With r²SCAN+rVV10 with HSE06 band edges, we obtain for substitutional Ti on the Ge site in rhombohedral GeTe a 0–0 transition energy for electron capture starting from charge state +1 of 0.41 eV, a Franck–Condon shift for electron capture at charge +1 of 0.09 eV, a PL band maximum ħω_max for radiative capture of a CBM electron in charge state +1 of 0.32 eV and a free-to-bound emission linewidth at room temperature (electron capture in charge state +1) of 0.16 eV. Calculations on a Ca monovacancy in CaMg2N2 (No. 164) with r²SCAN with HSE06 band edges (remark: further charges may be stable) yield a 0–0 transition energy for electron capture starting from charge state -1 of 2.55 eV, a Franck–Condon shift for electron capture at charge -1 of 0.52 eV, a ⟨ħω⟩ (e⁻ capture, initial q = -1) of 55 meV, a lower limit of the Huang-Rhys parameter for electron capture at q = -1 of 9.5, a classical barrier height Eb for radiationless electron capture at defect charge -1 of 1.95 eV and a PL band maximum ħω_max for radiative capture of a CBM electron in charge state -1 of 2.02 eV.